Simulation summary

* rhombohedral CsHf8Zr4N16 in R-3m: GGA-PBEsol formation energy -1.6 eV/atom
* Nb2Mo3O14 in Cm, no spin: r²SCAN+rVV10 formation energy -2.4 eV/atom
* hexagonal ordered Ba0.2Sr0.8O in P6_3/mmc: r²SCAN+rVV10 formation energy -3.0 eV/atom
* orthorhombic NaCaSbTe3 in Imm2: r²SCAN+rVV10 formation energy -1.0 eV/atom
* trigonal Mg6Pd5HfBr36 in P321: HSEsol formation energy -1.0 eV/atom
* monoclinic TaNi2Se3 in P2_1/m: r²SCAN+rVV10 formation energy -0.6 eV/atom
* orthorhombic La8YRu27Si17C in Amm2, no spin: r²SCAN formation energy -0.6 eV/atom
* Bi10MnTe7 in C2/m: r²SCAN+rVV10 formation energy -0.2 eV/atom
* rhombohedral Mn2InSbO6 in R3: r²SCAN+U formation energy -1.9 eV/atom
* orthorhombic Sr3Rh8O16 in Pmm2: r²SCAN formation energy -1.4 eV/atom
* Sr4ThCO4 in I4/mmm: r²SCAN+rVV10 formation energy -2.5 eV/atom
* Al7Cr3Te14 in P-3: r²SCAN+rVV10 formation energy -0.5 eV/atom